First-principles data

## β-H2CdO2, +1% isotropic strain within the (0001) plane
r2SCAN+D3(BJ) results
strain energy Es: 0.729 meV per atom
average of the two in-plane principal stresses (tension taken as positive): 1.521 GPa

## monoclinic Ge1 Si4 Sn1 (Cm), ε_[100] = +1.6%, uniaxial
MACE-MPA-0 (machine-learned potential) results
strain energy Es: 1.941 meV per atom
σ_uniaxial (tensile > 0): 1.561 GPa